{"compound": "NaCuSe2", "space_group": "Pnnm, #58", "method": "DFT-r2SCAN", "conduction-band density-of-states effective mass [m0]": 4.4, "effective conduction band density of states (300 K) [cm^-3]": 2.3e+20, "energy separation between the two lowest conduction bands [eV]": 0.00, "hole effective mass [m0]": 1.6, "mdh* [m0]": 2.6, "effective DOS Nv (T = 300 K) [cm^-3]": 1.1e+20}
{"compound": "Ba3TiO5", "space_group": "I4/mcm, #140", "method": "DFT-r2SCAN", "conduction-band density-of-states effective mass [m0]": 1.9, "effective conduction band density of states (300 K) [cm^-3]": 6.8e+19, "energy separation between the two lowest conduction bands [eV]": 0.46, "hole effective mass [m0]": 1.4, "mdh* [m0]": 8.3, "effective DOS Nv (T = 300 K) [cm^-3]": 6e+20}
{"compound": "SnGeF6", "space_group": "Fm-3m, #225", "method": "DFT-r2SCAN", "conduction-band density-of-states effective mass [m0]": 1.4, "effective conduction band density of states (300 K) [cm^-3]": 4e+19, "energy separation between the two lowest conduction bands [eV]": 2.32, "hole effective mass [m0]": 1.5, "mdh* [m0]": 8.6, "effective DOS Nv (T = 300 K) [cm^-3]": 6.4e+20}
{"compound": "C9H10CuN6O", "space_group": "P-1", "method": "r2SCAN+rVV10", "conduction-band density-of-states effective mass [m0]": 17, "effective conduction band density of states (300 K) [cm^-3]": 1.8e+21, "energy of the next same-spin conduction band above the lowest conduction band [eV]": 0.00, "absolute energy difference between the majority- and minority-spin conduction band edges [eV]": 0.29, "hole effective mass [m0]": 26, "mdh* [m0]": 9.5}
{"compound": "Li3TmBi2Se6", "space_group": "C2/m", "method": "DFT-r2SCAN", "conduction-band density-of-states effective mass [m0]": 0.90, "effective conduction band density of states (300 K) [cm^-3]": 2.1e+19, "energy separation between the two lowest conduction bands [eV]": 0.53, "hole effective mass [m0]": 0.39, "mdh* [m0]": 0.55, "effective DOS Nv (T = 300 K) [cm^-3]": 1e+19}
{"compound": "CaGeP2", "space_group": "C2/c, #15", "method": "DFT-r2SCAN", "conduction-band density-of-states effective mass [m0]": 1.1, "effective conduction band density of states (300 K) [cm^-3]": 2.8e+19, "energy separation between the two lowest conduction bands [eV]": 0.00, "hole effective mass [m0]": 1.7, "mdh* [m0]": 3.2, "effective DOS Nv (T = 300 K) [cm^-3]": 1.4e+20}
{"compound": "Ta3TeI4Br3", "space_group": "P3m1, #156", "method": "r2SCAN+rVV10", "conduction-band density-of-states effective mass [m0]": 6.4, "effective conduction band density of states (300 K) [cm^-3]": 4e+20, "energy separation between the two lowest conduction bands [eV]": 0.91, "hole effective mass [m0]": 7.2, "mdh* [m0]": 14, "effective DOS Nv (T = 300 K) [cm^-3]": 1.3e+21}
{"compound": "C14H12CdO8S", "space_group": "P2/c, #13", "method": "r2SCAN+rVV10", "conduction-band density-of-states effective mass [m0]": 4.2, "effective conduction band density of states (300 K) [cm^-3]": 2.1e+20, "energy separation between the two lowest conduction bands [eV]": 0.00, "hole effective mass [m0]": 13, "mdh* [m0]": 12, "effective DOS Nv (T = 300 K) [cm^-3]": 1e+21}
{"compound": "Rb3NaMn2O8", "space_group": "P-3m1, #164", "method": "r2SCAN+U", "conduction-band density-of-states effective mass [m0]": 2.7, "effective conduction band density of states (300 K) [cm^-3]": 1.1e+20, "energy of the next same-spin conduction band above the lowest conduction band [eV]": 0.06, "absolute energy difference between the majority- and minority-spin conduction band edges [eV]": 0.92, "hole effective mass [m0]": 5.6, "mdh* [m0]": 3.6}
{"compound": "La3Sc5O12", "space_group": "Ia-3d, #230", "method": "DFT-r2SCAN", "conduction-band density-of-states effective mass [m0]": 0.95, "effective conduction band density of states (300 K) [cm^-3]": 2.3e+19, "energy separation between the two lowest conduction bands [eV]": 0.68, "hole effective mass [m0]": 2.3, "mdh* [m0]": 2.2, "effective DOS Nv (T = 300 K) [cm^-3]": 8e+19}
{"compound": "Cs2NaLi3As2", "space_group": "Pm, #6", "method": "r2SCAN+rVV10", "conduction-band density-of-states effective mass [m0]": 0.24, "effective conduction band density of states (300 K) [cm^-3]": 2.9e+18, "energy separation between the two lowest conduction bands [eV]": 0.56, "hole effective mass [m0]": 0.73, "mdh* [m0]": 1.9, "effective DOS Nv (T = 300 K) [cm^-3]": 6.6e+19}
{"compound": "PdV2O6", "space_group": "C2/c", "method": "DFT-r2SCAN", "conduction-band density-of-states effective mass [m0]": 2.2, "effective conduction band density of states (300 K) [cm^-3]": 8.2e+19, "energy separation between the two lowest conduction bands [eV]": 0.38, "hole effective mass [m0]": 2.1, "mdh* [m0]": 2.3, "effective DOS Nv (T = 300 K) [cm^-3]": 8.9e+19}
{"compound": "CdZnAsI", "space_group": "R3m, #160", "method": "r2SCAN+rVV10", "conduction-band density-of-states effective mass [m0]": 0.13, "effective conduction band density of states (300 K) [cm^-3]": 1.2e+18, "energy separation between the two lowest conduction bands [eV]": 1.07, "hole effective mass [m0]": 0.50, "mdh* [m0]": 1.7, "effective DOS Nv (T = 300 K) [cm^-3]": 5.6e+19}
{"compound": "CuSn(BO3)2", "space_group": "P-1, #2", "method": "DFT-r2SCAN", "conduction-band density-of-states effective mass [m0]": 20, "effective conduction band density of states (300 K) [cm^-3]": 2.2e+21, "energy of the next same-spin conduction band above the lowest conduction band [eV]": 1.86, "hole effective mass [m0]": 7.3, "mdh* [m0]": 7.2, "effective DOS Nv (T = 300 K) [cm^-3]": 4.9e+20}
{"compound": "C16H32N6NiO14", "space_group": "P-1, #2", "method": "r2SCAN+rVV10", "conduction-band density-of-states effective mass [m0]": 8.8, "effective conduction band density of states (300 K) [cm^-3]": 6.5e+20, "energy of the next same-spin conduction band above the lowest conduction band [eV]": 0.07, "absolute energy difference between the majority- and minority-spin conduction band edges [eV]": 0.01, "mdh* [m0]": 12, "effective DOS Nv (T = 300 K) [cm^-3]": 9.9e+20}
{"compound": "KMoO3(IO3)", "space_group": "P21/c, #14", "method": "DFT-r2SCAN", "conduction-band density-of-states effective mass [m0]": 11, "effective conduction band density of states (300 K) [cm^-3]": 8.6e+20, "energy separation between the two lowest conduction bands [eV]": 0.00, "hole effective mass [m0]": 6.9, "mdh* [m0]": 5.3, "effective DOS Nv (T = 300 K) [cm^-3]": 3e+20}